DFT results

Cd4TeSe3 in P-43m was studied in PET-OMAD-S (machine-learned potential), where its lowest optical phonon frequency at Γ (imaginary shown as negative) equals 37.23 cm^-1.
Al2SeTe2 in R-3m was studied in DFT (LDA), where its electronic density of states near the Fermi level (within about 0.2 eV) equals 0.297 states/eV per atom.